Computed values

Formula	Method	C33 [GPa]	C44 [GPa]	C66 [GPa]	lab value
C15 MgCu2	vdW-DF-cx	139	48.0	48.0	C44 42.3 GPa